Computed values

- (100) BaSrTi2O6 surface (P4/mmm): r²SCAN surface formation energy 1.18 J m-2
- V8MoGe (P2/m), (100) surface: r²SCAN surface formation energy 2.35 J m-2
- (21-1) Th2HfO6 surface (P2/c): r²SCAN surface formation energy 1.03 J m-2
- (103) SrAg2S2 surface (I41/amd): r²SCAN surface formation energy 0.53 J m-2
- (21-30) BaReO3 surface (P63/mmc): r²SCAN surface formation energy 1.30 J m-2
- (112) V2NiPtSi2 surface (Pmn21): r²SCAN surface formation energy 2.08 J m-2
- Na2Se2O7 (P-1), (110) surface: r²SCAN surface formation energy 0.23 J m-2
- (10-13) AlCr7O12 surface (P3): r²SCAN+U (remark: may be polar) surface formation energy 1.74 J m-2
- (10-17) HfTi4Mn2 surface (R-3m): r²SCAN surface formation energy 1.86 J m-2
- Na12Mg2W3O17 (P-1), (001) surface: r²SCAN+rVV10 surface formation energy 0.80 J m-2
- CrN (F-43m), (111) surface: r²SCAN surface formation energy 1.52 J m-2
- tetragonal BaTiO3 (P4mm), (211) surface: r²SCAN surface formation energy 1.02 J m-2
- (203) Be4HgZnP4 surface (P-4m2): r²SCAN (remark: perhaps lowered by a distortion) surface formation energy 0.48 J m-2
- (111) Zn2SbAs surface (P212121): r²SCAN+rVV10 surface formation energy 0.60 J m-2
- (110) ZnZrN2 surface (Pna21): r²SCAN (remark: may be polar) surface formation energy 1.68 J m-2
- (113) MnPd4H surface (Amm2): r²SCAN surface formation energy 1.44 J m-2